Simulation summary

When OH* dissociation to H* and O* on the Si/Ti-terminated Ti₅Si₃(0001) surface is calculated with harmonic transition-state theory on rev-vdW-DF2 (remark: this method missed its lab check on barriers; the program warned about an electronic state), the log10 of the rate constant of the forward reaction in s⁻¹ at 200 °C is 9.0, the log10 of the rate constant of the forward reaction in s⁻¹ at 300 °C is 9.7 and the log10 of the rate constant of the forward reaction in s⁻¹ at 400 °C is 10.2.

We ran harmonic transition-state theory on rev-vdW-DF2 on the reaction Co(iPr-dad)2* → Co(CH3CH(CH3)NCHCNCH(CH3)CH3)(iPr-dad)* + H* on Si-terminated CoSi2(111) precovered with 6.1 Co per nm² (1.49 nm² cell, iPr-dad: 1,4-diisopropyl-1,4-diazabutadiene) (remark: this method missed its lab check on clean surfaces' barriers; may be too fast, as any rise to the separated fragments isn't counted) and found that its log10 of the rate constant of the forward reaction in s⁻¹ at 200 °C is 13.0, its log10 of the rate constant of the forward reaction in s⁻¹ at 300 °C is 13.1, its log10 of the rate constant of the forward reaction in s⁻¹ at 400 °C is 13.1 and its log10 of the reactive sticking coefficient at 300 °C is 0.0.

When the elementary step *C₆H₆ → *cyclo[CCHCHCHCHCH] + *H on the Ir(100) facet is calculated with harmonic transition-state theory on r²SCAN+rVV10//rev-vdW-DF2 (remark: the same calculation in rev-vdW-DF2 missed its lab check on barriers), the log10 of the rate constant of the forward reaction in s⁻¹ at 200 °C is -0.2, the log10 of the rate constant of the forward reaction in s⁻¹ at 300 °C is 2.1, the log10 of the rate constant of the forward reaction in s⁻¹ at 400 °C is 3.7, the log10(k_rev/s⁻¹) at 300 °C, per site at unit coverages is 6.3 and the log10 of the reactive sticking coefficient at 300 °C is 0.0.

We ran harmonic transition-state theory on optB88-vdW//rev-vdW-DF2 on Ta(CH₃)₃Cl₂* → Ta(CH₂)(CH₃)₂Cl₂* + H* on Si-terminated TaSi₂(101̄2) with 11.8 Si/nm² preadsorbed (1.53 nm² cell) (remark: the same calculation in rev-vdW-DF2 missed its lab check on clean surfaces' barriers; the surface itself rearranges; only an estimate, as no saddle converged; may be too fast, as any rise to the separated fragments isn't counted) and found that its log10 of the rate constant of the forward reaction in s⁻¹ at 200 °C is -3.3, its log10 of the rate constant of the forward reaction in s⁻¹ at 300 °C is -0.7, its log10 of the rate constant of the forward reaction in s⁻¹ at 400 °C is 1.1 and its log10 of the reactive sticking coefficient at 300 °C is -11.3.

We ran harmonic transition-state theory on rev-vdW-DF2 on the reaction Si2H6* → SiH3SiH2* + H* on Si-terminated NbSi2(10-12) precovered with 6.5 Br per nm² (1.53 nm² cell) (remark: this method missed its lab check on clean surfaces' barriers; the surface itself rearranges; an adsorbed state may be short-lived; the saddle has no imaginary mode on a rigid slab; DFT didn't follow the whole path) and found that its log10 of the rate constant of the forward reaction in s⁻¹ at 200 °C is 5.1, its log10 of the rate constant of the forward reaction in s⁻¹ at 300 °C is 6.0 and its log10 of the rate constant of the forward reaction in s⁻¹ at 400 °C is 6.6.

We ran harmonic transition-state theory on RPBE//rev-vdW-DF2 on the reaction AlH2* → AlH* + H* on Al-terminated Ni2Al3(10-11) and found that its log10 of the rate constant of the forward reaction in s⁻¹ at 200 °C is 12.3, its log10 of the rate constant of the forward reaction in s⁻¹ at 300 °C is 12.5, its log10 of the rate constant of the forward reaction in s⁻¹ at 400 °C is 12.7 and its log10(k_rev/s⁻¹) at 300 °C, per site at unit coverages is 9.5.

We ran harmonic transition-state theory on r²SCAN+rVV10//rev-vdW-DF2 on Rh(cod)* ⟶ Rh(cyclo[CH₂CH₂CHCHCH₂CHCHCH])* + H* over rhodium(100) (cod: 1,5-cyclooctadiene) (remark: the same calculation in rev-vdW-DF2 missed its lab check on barriers) and found that its log10 of the rate constant of the forward reaction in s⁻¹ at 200 °C is 6.5, its log10 of the rate constant of the forward reaction in s⁻¹ at 300 °C is 7.5, its log10 of the rate constant of the forward reaction in s⁻¹ at 400 °C is 8.2 and its log10(k_rev/s⁻¹) at 300 °C, per site at unit coverages is 4.7.

We ran harmonic transition-state theory on RPBE//rev-vdW-DF2 on N(CH₃)₂* → CH₃NCH₂* + H* on Pt(111) and found that its log10 of the rate constant of the forward reaction in s⁻¹ at 200 °C is 10.9, its log10 of the rate constant of the forward reaction in s⁻¹ at 300 °C is 11.3, its log10 of the rate constant of the forward reaction in s⁻¹ at 400 °C is 11.7 and its log10(k_rev/s⁻¹) at 300 °C, per site at unit coverages is 7.7.

We ran harmonic transition-state theory on optB88-vdW//rev-vdW-DF2 on the reaction H2O* → OH* + H* on Si-terminated IrSi(011) (axes b < a < c) precovered with 5.1 OH per nm² (1.57 nm² cell) (remark: the same calculation in rev-vdW-DF2 missed its lab check on clean surfaces' barriers) and found that its log10 of the rate constant of the forward reaction in s⁻¹ at 200 °C is 3.0, its log10 of the rate constant of the forward reaction in s⁻¹ at 300 °C is 4.7, its log10 of the rate constant of the forward reaction in s⁻¹ at 400 °C is 5.9 and its log10 of the reactive sticking coefficient at 300 °C, neglecting site blocking by the layer is -5.6.

When decomposition of adsorbed Mo(PF₃)₆ to adsorbed Mo(PF₃)₅ and adsorbed PF₃ on Mo(110) with 6.8 preadsorbed O atoms per nm² (1.75 nm² cell) is calculated with harmonic transition-state theory on RPBE//rev-vdW-DF2 (remark: the reactant is unbound in this method, so this means little), the log10 of the rate constant of the forward reaction in s⁻¹ at 200 °C is -2.5, the log10 of the rate constant of the forward reaction in s⁻¹ at 300 °C is 0.1 and the log10 of the rate constant of the forward reaction in s⁻¹ at 400 °C is 2.0.

We ran harmonic transition-state theory on optB88-vdW//rev-vdW-DF2 on the surface reaction cyclo[C(CH₃)(SiCl₂)CHCHCHCH]* → cyclo[C(CH₃)(SiCl)CHCHCHCH]* + Cl* over the Si-terminated (210) facet of HfSi (axes b < c < a) (remark: the same calculation in rev-vdW-DF2 missed its lab check on barriers) and found that its log10 of the rate constant of the forward reaction in s⁻¹ at 200 °C is 13.0, its log10 of the rate constant of the forward reaction in s⁻¹ at 300 °C is 13.1, its log10 of the rate constant of the forward reaction in s⁻¹ at 400 °C is 13.1 and its log10(k_rev/s⁻¹) at 300 °C, per site at unit coverages is 6.5.

When the reaction NiCp(NO)* → Ni(Cp)* + NO* on Al-terminated NiAl(100) is calculated with harmonic transition-state theory on optB88-vdW//rev-vdW-DF2 (remark: the same calculation in rev-vdW-DF2 missed its lab check on barriers; an adsorbate's ring lies on the surface, and has nearly left its metal; it probably has a faster way to split; no saddle, as the path falls straight to the products), the log10 of the rate constant of the forward reaction in s⁻¹ at 200 °C is 13.0, the log10 of the rate constant of the forward reaction in s⁻¹ at 300 °C is 13.1 and the log10 of the rate constant of the forward reaction in s⁻¹ at 400 °C is 13.1.